Bi2La3Te (P-3m1), (11-20) facet, slab thickness = 4.6 Å by r²SCAN → density of states within about 0.2 eV of the Fermi level 0.545 states/eV per atom
CaMg2Cu2 (Cmc21), (110) surface, 8.1 Å film by LDA → work function 3.63 eV
Al2As2Ga3N3 (R3m) by PET-OMat-S (machine-learned potential) → bulk modulus 98 GPa
Ni3Sn2 (C2/m) by AM05 → density of states within about 0.4 eV of the Fermi level 0.559 states/eV per atom
CuSeY2 (R-3m), neutral Cu vacancy, 28-atom supercell by r²SCAN+SOC → density of states within about 0.4 eV of the Fermi level 0.713 states/eV per atom
ScIn2N3 (P-3m1), Hf substituting for Sc, 1 in 4 by LDA (remark: doubtful: it includes the strain energy of another functional's geometry) → substitution energy 0.99 eV
alpha-tellurium dioxide (P41212), Ir atom occupying a Te lattice site, substitution level 1/8 by SOGGA → net spin moment of the cell 1 μB, largest spin moment on one atom 0.579 μB
AuCuHf8Ni6 (Cm) by HSE06 (remark: doubtful: it includes the strain energy of another functional's geometry) → energy of mixing from Hf4Ni3Au and Hf4Ni3Cu in the Pm structure 0.250 meV/atom
Al4Co2TaTi (Pmm2) by PBEsol → volume 13.9 Å³ per atom
BaBi2SSr3 (I4mm) by SOGGA → calculated band gap 0.48 eV
hexagonal GeSb4Te7 (P-3m1) by LDA → calculated widest gap near the Fermi level 0.244 eV, calculated gap between filled and empty levels 0.244 eV [measured: GeSb4Te7 (amorphous): optical gap 0.5 eV (film, optical transmission)]
NPdTi2 (R-3m), (11-20) facet, slab thickness = 8.8 Å by r²SCAN → work function 3.44 eV